{"compound": "Gd-doped layered hexagonal GaN (8.33% of cation sites, layers held flat)", "system": "clamped to the wurtzite phase's (0001) plane at -2% biaxial strain, one quasi-random Ga44Gd4N48 cell", "method": "PBEsol", "remark": "not checked against measurements", "cell parameter a [Å]": 3.174, "cell length c [Å]": 5.668}